First-principles data

r2SCAN+rVV10 predicts that the 4-cation-layer α-Ga₂O₃(011̄2) slab (corundum, R3̄c) in vacuum (indexed with a = 5.0 Å, b = 5.0 Å, c = 13.4 Å, no adsorbates) (remark: not checked against measurements) has a surface stress fxx (x along the 4.99 Å cell edge, tensile > 0) of -0.56 N/m, a tension-positive surface stress at right angles to the cell's 4.99 Å side of 1.25 N/m and an absolute off-diagonal component of the surface stress tensor, with one axis along the 4.99 Å cell edge of 0.00 N/m.